DFT results

formula  space group  system  method  result
LaRbS₂  R3̄m  neutral La-on-Rb antisite (LaRb), -2% biaxial strain in the (0001) plane, 28-atom supercell  PBE+D4  largest spin moment on one atom 0.000 μB
NbS₈Sn₃  -  2D form  DFT (PBE)  calculated band gap 0.00 eV
NiPt  P-6m2  (11-20) surface, 6.7 Å film  DFT (PBEsol)  work function 5.00 eV
AgBiLiNbO₆  R3  -  DFT (PBE)  volume 12.9 Å³/atom